Calculated properties

formula & space group & functional & modulus of elasticity in shear [GPa] & elastic modulus [GPa] \\
\hline
Mn3Co4Si & Im-3m & r²SCAN & 128 & 321 \\
zinc ruthenium oxide (ZnRu$_{2}$O$_{6}$) & P321, #150 & r²SCAN & 110 & 284 \\
Ti6AuGa5 & Immm & r²SCAN & 72 & 182 \\
lithium manganese arsenate & Pnma, #62 & r²SCAN+U & 41 & 106 \\
ordered Hg$_{0.5}$Cd$_{0.5}$O & C2/m, #12 & r²SCAN+rVV10 & 23 & 62 \\
InCdAsS & R3m, #160 & r²SCAN & 23 & 62 \\
lithium monophosphide & P2$_{1}$/c, #14 & r²SCAN & 29 & 70 \\
scandium hafnium nitride (ScHf$_{3}$N$_{2}$) & P-3m1, #164 & r²SCAN & 76 & 197 \\
AlSI & Pca2$_{1}$, #29 & r²SCAN & 9 & 21 \\
BaTe2O6 & Cmcm & r²SCAN+U & 38 & 100 \\
cesium samarium manganese selenide (CsSmMnSe$_{3}$) & Cmcm, #63 & r²SCAN+rVV10 & 17 & 43 \\
TlY4S3 & P63/mmc & r²SCAN & 44 & 112 \\
Ag$_{2}$CaGeSe$_{4}$ & P-42m, #111 & r²SCAN & 9 & 25 \\
Ca-Mn-Ir compound Ca$_{2}$MnIr$_{3}$ & R-3m, #166 & r²SCAN & 54 & 144 \\
zirconium niobium carbide (ZrNb$_{2}$C$_{3}$) & P-3m1, #164 & r²SCAN & 204 & 493 \\
AsTeSe$_{2}$ & P1, #1 & r²SCAN & 3 & 8 \\